Computed values

| Formula | Space group | Case | Method | Remark | Result |
|---|---|---|---|---|---|
| AgTlVF6 | F-43m | - | HSE06 | doubtful: the cells may be in different spin or electronic states, so their differences needn't come from the stated change | theoretical band gap 0.0 eV |
| YAlC | Cmcm | - | PBEsol | - | density of states within about 0.2 eV of the Fermi level 0.140 states/eV per atom |
| CsAuZnSe2 | Cmme | - | MACE-MPA-0 (machine-learned potential) | - | shear modulus (Hill average) 7.89 GPa; Young's modulus (Hill average) 20.47 GPa; Poisson's ratio (Hill average) 0.297; longitudinal speed of sound in a polycrystal 2.160 km/s; transverse speed of sound in a polycrystal 1.161 km/s; elastic Debye temperature 122.4 K |
| rhombohedral magnesium iridium oxide Mg3IrO6 | R-3, #148 | - | PBEsol | doubtful: two programs disagree under PBEsol | reflectance at 589 nm 31.02 %; extinction coefficient at 589 nm 1.583; extinction coefficient at 193 nm 1.317 |
| rhombohedral La4Tl3 intermetallic | R-3, #148 | - | r²SCAN | - | volume 32 Å³/atom |
| MoZn5 | P-62m | - | HISS | - | theoretical band gap 0.0 eV |
| RuCoIr6 | P4/mmm | at 2.5 GPa | vdW-DF3-opt2 | - | density of states within about 0.2 eV of the Fermi level 1.124 states/eV per atom |
| MnInAsSe | R3m | - | r²SCAN | not the ground state | elastic constant C33 87.51 GPa; elastic constant C44 17.15 GPa; largest spin moment on one atom 4.492 μB; Poisson's ratio (Hill average) 0.330; longitudinal speed of sound in a polycrystal 4.118 km/s; transverse speed of sound in a polycrystal 2.076 km/s |